Calculated properties

SrAgPdSi2 (I-4m2, #119) | PBEsol | V/N: 18.7 Å³/atom